Calculated properties

| Formula | System | Theory | Remark | Result |
|---|---|---|---|---|
| substrate-free Hf$_{0.5}$Zr$_{0.5}$O$_{2}$ film with a thickness of 8 cation layers, cut parallel to the (101) plane of the polar Pca21 crystal | polarized along c, alternating planes of hafnium and zirconium, 2 oxygen per 37 Å² of each face exchanged for 2 fluorine apiece | r²SCAN+rVV10 | not checked against measurements; it may have no barrier to the lower form; only metastable; the k-mesh can miss a band edge | ionisation energy of the positively polarised face 8.57 eV; E$_{vac}$ − E$_{CBM}$ at the positive polar face 4.49 eV |
| a free-standing (100) film of 6 cation layers cut from body-centred tetragonal (P42/mnm) ZnO | indexed on a 5.5 × 5.5 × 3.3 Å cell, 2×1 cell, with 2 HF taken up on each face per 36 Å² cell | r²SCAN+rVV10 | not checked against measurements; sensitive to the arrangement of H; the k-mesh can miss a band edge | ionisation energy (mean of both faces) 7.17 eV; mean of the top- and bottom-surface EAs 5.66 eV; calculated bandgap energy (counting any surface states) 1.51 eV |
| a free-standing (100) film of 6 cation layers cut from α-PbO2-type (Pbcn) TiO2 | indexed on a 4.5 × 5.5 × 4.9 Å cell, with 3 H2O taken up on each face per 27 Å² cell | r²SCAN+rVV10 | not checked against measurements; some molecules are loosely bound and turn easily; sensitive to the arrangement of H; the k-mesh can miss a band edge | ionisation energy (mean of both faces) 7.36 eV; mean of the top- and bottom-surface EAs 4.17 eV; calculated bandgap energy (counting any surface states) 3.19 eV |
| polar o-HfO$_{2}$ (100) (bulk Pmn2_1, free-standing slab, 8 cation layers) | hkl in the 3.4 × 5.1 × 3.8 Å cell setting, 3 H$_{2}$O/39 Å² adsorbed on each face | r²SCAN+rVV10 | the same calculation in HSE06 missed its lab check; sensitive to the arrangement of H; the k-mesh can miss a band edge | ionisation energy I from bulk E$_{v}$ (mean of top and bottom faces) 5.98 eV |
| substrate-free ZrO$_{2}$ film with a thickness of 6 cation layers, cut parallel to the (001) plane of the polar Pca21 crystal | P along [001], 1×2 supercell, 2 each of OH⁻ on the (+) polar surface and H⁺ on the (−) polar surface, Zr-site doping with 2 Y plus 1 O vacancy per 53 Å² supercell, Y in cation layer 1 counted from the (−) surface | r²SCAN+rVV10 | not checked against measurements; includes a lasting rearrangement of the host; sensitive to the arrangement of H; the k-mesh can miss a band edge | ionisation energy of the positively polarised face 6.63 eV; ionization potential (IP) of the negative polar face 6.52 eV; E$_{vac}$ − E$_{CBM}$ at the positive polar face 2.66 eV; EA of the negatively polarized surface 2.54 eV; calculated bandgap energy (counting any surface states) 3.98 eV |
| slab model of the tetragonal ZrO$_{2}$ (001) surface (P42/nmc, free-standing, 6 cation layers) | hkl in the 3.6 × 3.6 × 5.2 Å cell setting, 1 NH$_{3}$/26 Å² adsorbed on each face | HSE06 on r²SCAN+rVV10 geometries | not checked against measurements; the film left that phase as it relaxed, and what it became depends on the search; sensitive to the arrangement of H; the k-mesh can miss a band edge | ionisation energy (mean of both faces) 6.07 eV; mean of the top- and bottom-surface EAs 0.62 eV; calculated bandgap energy (counting any surface states) 5.45 eV |
| c-CeO$_{2}$(111) (fluorite, Fm-3m, free-standing slab, 5 cation layers) | each face with 2 extra O in peroxide form per 51 Å² surface cell | one-shot HSE06 on r²SCAN+rVV10 orbitals and geometries | not checked against measurements; the k-mesh can miss a band edge | ionisation energy (mean of both faces) 7.45 eV |
| substrate-free HfO$_{2}$ film with a thickness of 6 cation layers, cut parallel to the (100) plane of the polar Pca21 crystal | polar axis c, 1×2 cell, bare, 1 Y for Hf and 1 interstitial H per 51 Å² cell, dopants in the second cation layer | one-shot HSE06 on r²SCAN+rVV10 orbitals and geometries | not checked against measurements; includes a move of the H to the surface; the k-mesh can miss a band edge | ionization energy of the surface near the dopants 6.88 eV; ionization potential on the side away from the dopants 8.44 eV; E$_{EA}$ at the dopant-side face 2.17 eV; depth of the conduction band minimum below the vacuum level of the far face 3.74 eV; calculated bandgap energy (counting any surface states) 4.71 eV |
| cubic MgO (100) slab model (rock salt, Fm-3m, 7 cation layers, no substrate) | 3×3 cell, bare, 1 Ba_Mg per 79 Å² cell, dopants in the middle layers | r²SCAN+rVV10 | not checked against measurements; the k-mesh can miss a band edge | ionisation energy (mean of both faces) 4.88 eV; mean of the top- and bottom-surface EAs 1.21 eV; calculated bandgap energy (counting any surface states) 3.66 eV |
| slab model of the tetragonal ZrO$_{2}$ (101) surface (P42/nmc, free-standing, 6 cation layers) | orientation indexed to a 3.6 × 3.6 × 5.2 Å cell, clean slab, 1 substitutional Ce at Zr sites in each 45 Å² lateral cell, dopants one cation layer below the surface | one-shot HSE06 on r²SCAN+rVV10 orbitals and geometries | not checked against measurements; the k-mesh can miss a band edge | ionization energy of the surface near the dopants 7.89 eV; ionization potential on the side away from the dopants 7.88 eV; E$_{EA}$ at the dopant-side face 3.24 eV; depth of the conduction band minimum below the vacuum level of the far face 3.23 eV; calculated bandgap energy (counting any surface states) 4.66 eV |
| a free-standing (10-10) film of 9 cation layers cut from α (corundum, R-3c) Ga2O3 | indexed on a 5.0 × 5.0 × 13.4 Å cell, bare | r²SCAN+rVV10 | not checked against measurements; the k-mesh can miss a band edge | ionisation energy (mean of both faces) 7.12 eV; mean of the top- and bottom-surface EAs 4.64 eV; calculated bandgap energy (counting any surface states) 2.47 eV |
| 6-cation-layer rutile (P42/mnm) GeO$_{2}$(101) slab in vacuum | 2×1 cell of 46 Å² with 1 (O → 2 F) exchanges per face | r²SCAN+rVV10 | not checked against measurements; the k-mesh can miss a band edge | ionisation energy (mean of both faces) 9.38 eV; mean of the top- and bottom-surface EAs 6.53 eV; calculated bandgap energy (counting any surface states) 2.86 eV |
| 6-cation-layer rutile (P42/mnm) TiO$_{2}$(110) slab in vacuum | (2×1) slab cell, clean, 1 Ca-for-Ti substitution and 1 V_O per 38 Å² surface unit cell, dopants in the surface cation plane | r²SCAN+rVV10 | not checked against measurements; the k-mesh can miss a band edge | ionization energy of the surface near the dopants 6.61 eV; ionization potential on the side away from the dopants 7.64 eV; E$_{EA}$ at the dopant-side face 4.31 eV; depth of the conduction band minimum below the vacuum level of the far face 5.33 eV; calculated bandgap energy (counting any surface states) 2.30 eV |
| a free-standing (101) film of 6 cation layers cut from tetragonal (P42/nmc) HfO2 | indexed on a 3.6 × 3.6 × 5.2 Å cell, with 2 H2O taken up on each face, doped with 1 Si for Hf per 45 Å² cell, dopants in the outermost cation layer at the face with the lower vacuum level before doping | r²SCAN+rVV10 | not checked against measurements; includes the doped film's leaving its phase; sensitive to the arrangement of H; the k-mesh can miss a band edge | IE at the face with the higher vacuum level in the undoped film 6.92 eV; surface ionization energy, face with the lower undoped-film vacuum level 5.19 eV; EA on the side with the higher vacuum level before dopant incorporation 3.45 eV; electron affinity of the surface that had the lower vacuum level before doping 1.72 eV; calculated bandgap energy (counting any surface states) 3.48 eV |
| M-phase (P21/c) ZrO$_{2}$ ($\bar{1}$11) film with 6 layers of metal ions and vacuum on both sides | bare slab, 2 Sm_Zr + 1 V_O per 44 Å² cell, Sm in the middle layers | r²SCAN+rVV10 | not checked against measurements; the k-mesh can miss a band edge; 4f levels left out | higher of the two faces' vacuum levels minus the valence band edge energy 6.86 eV; surface ionization potential on the side where the vacuum level lies lower 6.34 eV; electron affinity E$_{ea}$ of the termination with the higher vacuum energy 3.32 eV; electron affinity (EA) on the lower-vacuum-level side 2.80 eV; calculated bandgap energy (counting any surface states) 3.54 eV |
| M-phase (P21/c) ZrO$_{2}$ ($\bar{1}$11) film with 6 layers of metal ions and vacuum on both sides | with 2 H2O taken up on each face, doped with 1 La for Zr and 1 interstitial H per 44 Å² cell, dopants in the second cation layer | one-shot HSE06 on r²SCAN+rVV10 orbitals and geometries | not checked against measurements; sensitive to the arrangement of H; the k-mesh can miss a band edge | ionization energy of the surface near the dopants 7.12 eV; ionization potential on the side away from the dopants 7.36 eV; E$_{EA}$ at the dopant-side face 1.72 eV; depth of the conduction band minimum below the vacuum level of the far face 1.96 eV; calculated bandgap energy (counting any surface states) 5.40 eV |
| a free-standing (10-10) film of 4 cation layers cut from hexagonal (P-3m1) La2O3 | indexed on a 3.9 × 3.9 × 6.1 Å cell, 2×1 cell, with 5 H2O taken up on each face per 48 Å² cell | r²SCAN+rVV10 | not checked against measurements; sensitive to the arrangement of H; the k-mesh can miss a band edge | ionisation energy (mean of both faces) 5.51 eV; mean of the top- and bottom-surface EAs 1.30 eV; calculated bandgap energy (counting any surface states) 4.21 eV |
| wurtzite AlN (10$\bar{1}$0) slab model (space group P63mc, 6 cation layers, no substrate) | p(3×2), clean surfaces, 1 Y on Al sites per 92 Å², dopants one cation layer below the surface | one-shot HSE06 on r²SCAN+rVV10 orbitals and geometries | not checked against measurements; the k-mesh can miss a band edge | ionization energy of the surface near the dopants 6.21 eV; ionization potential on the side away from the dopants 6.46 eV; E$_{EA}$ at the dopant-side face 2.46 eV; depth of the conduction band minimum below the vacuum level of the far face 2.71 eV; calculated bandgap energy (counting any surface states) 3.75 eV |
| M-phase (P21/c) HfO$_{2}$ (111) film with 6 layers of metal ions and vacuum on both sides | bare, Ti_Hf doping, 1 per 49 Å² cell, dopants in the first subsurface cation layer | one-shot HSE06 on r²SCAN+rVV10 orbitals and geometries | not checked against measurements; the k-mesh can miss a band edge | ionization energy of the surface near the dopants 7.93 eV; ionization potential on the side away from the dopants 7.80 eV; E$_{EA}$ at the dopant-side face 2.97 eV; depth of the conduction band minimum below the vacuum level of the far face 2.85 eV; calculated bandgap energy (counting any surface states) 4.95 eV |
| M-phase (P21/c) ZrO$_{2}$ (001) film with 6 layers of metal ions and vacuum on both sides | 2×1, bare, 2 Ga for Zr and 1 O vacancy per cell (54 Å²), dopants in the cation layer just beneath the outermost one | one-shot HSE06 on r²SCAN+rVV10 orbitals and geometries | not checked against measurements; the doped film is only metastable; the k-mesh can miss a band edge | ionization energy of the surface near the dopants 8.89 eV; ionization potential on the side away from the dopants 8.56 eV; E$_{EA}$ at the dopant-side face 3.61 eV; depth of the conduction band minimum below the vacuum level of the far face 3.27 eV; calculated bandgap energy (counting any surface states) 5.29 eV |
| substrate-free ZrO$_{2}$ film with a thickness of 6 cation layers, cut parallel to the (100) plane of the polar Pca21 crystal | c as the polar axis, adsorbate-free 1×2 supercell of area 51 Å² containing 1 Mg_Zr and 1 V_O, dopants in the first cation layer from the surface | r²SCAN+rVV10 | not checked against measurements; the doped film is only metastable; the k-mesh can miss a band edge | ionization energy of the surface near the dopants 7.53 eV; ionization potential on the side away from the dopants 7.53 eV; E$_{EA}$ at the dopant-side face 3.57 eV; depth of the conduction band minimum below the vacuum level of the far face 3.57 eV; calculated bandgap energy (counting any surface states) 3.96 eV |
| 6-cation-layer rutile (P42/mnm) TiO$_{2}$(110) slab in vacuum | (2×1) slab cell, clean, 2 Ga-for-Ti substitution and 1 V_O per 38 Å² surface unit cell, dopants in the surface cation plane | r²SCAN+rVV10 | not checked against measurements; the k-mesh can miss a band edge | ionization energy of the surface near the dopants 7.29 eV; ionization potential on the side away from the dopants 7.63 eV; E$_{EA}$ at the dopant-side face 4.94 eV; depth of the conduction band minimum below the vacuum level of the far face 5.28 eV; calculated bandgap energy (counting any surface states) 2.35 eV |
| wurtzite ZnO (0001) slab model (space group P63mc, 7 cation layers, no substrate) | 2 × 2, OH⁻ and H⁺ adsorbed on the positive and negative faces respectively, 2 of each per cell, 1 Ca for Zn per 36 Å² cell in the outermost cation layer on the negative side | one-shot HSE06 on r²SCAN+rVV10 orbitals and geometries | not checked against measurements; sensitive to the arrangement of H; the k-mesh can miss a band edge | ionisation energy of the positively polarised face 5.31 eV; ionization potential (IP) of the negative polar face 5.69 eV; E$_{vac}$ − E$_{CBM}$ at the positive polar face 2.70 eV; EA of the negatively polarized surface 3.08 eV; calculated bandgap energy (counting any surface states) 2.61 eV |
| a free-standing (100) film of 6 cation layers cut from polar orthorhombic (Pca21) ZrO2 | polar axis c, 1×2 cell, bare, doped with 2 Sc for Zr and 1 O vacancy per 51 Å² cell, dopants in the middle layers | r²SCAN+rVV10 | not checked against measurements; the k-mesh can miss a band edge | higher of the two faces' vacuum levels minus the valence band edge energy 7.59 eV; surface ionization potential on the side where the vacuum level lies lower 7.39 eV; electron affinity E$_{ea}$ of the termination with the higher vacuum energy 3.75 eV; electron affinity (EA) on the lower-vacuum-level side 3.55 eV; calculated bandgap energy (counting any surface states) 3.84 eV |
| substrate-free Hf$_{0.5}$Zr$_{0.5}$O$_{2}$ film with a thickness of 6 cation layers, cut parallel to the (001) plane of the polar Pca21 crystal | polar axis c, Hf and Zr in alternate planes, 1×2 cell, with 2 × (OH⁻ added on the positive face and H⁺ added on the negative face), doped with 1 Ce for Hf per 53 Å² cell, dopants in the outermost cation layer at the polarization's positive face | r²SCAN+rVV10 | not checked against measurements; sensitive to the arrangement of H; the k-mesh can miss a band edge | ionisation energy of the positively polarised face 6.85 eV; ionization potential (IP) of the negative polar face 5.83 eV; E$_{vac}$ − E$_{CBM}$ at the positive polar face 4.91 eV; EA of the negatively polarized surface 3.89 eV; calculated bandgap energy (counting any surface states) 1.94 eV |
| M-phase (P21/c) Hf$_{0.5}$Zr$_{0.5}$O$_{2}$ (001) film with 6 layers of metal ions and vacuum on both sides | Hf and Zr in alternate planes, 2×1 cell, bare, doped with 1 Y for Hf and 1 interstitial H per 53 Å² cell, dopants in the middle layers | one-shot HSE06 on r²SCAN+rVV10 orbitals and geometries | not checked against measurements; the k-mesh can miss a band edge | IE at the face with the higher vacuum level in the undoped film 8.29 eV; surface ionization energy, face with the lower undoped-film vacuum level 8.10 eV; EA on the side with the higher vacuum level before dopant incorporation 3.09 eV; electron affinity of the surface that had the lower vacuum level before doping 2.90 eV; calculated bandgap energy (counting any surface states) 5.20 eV |